DFT results

| crystal | theory | ground-state spin multiplicity (2S+1) |
|---|---|---|
| gaseous CrBr4 | ωB97M-V//PBE0-D3(BJ) | 3 |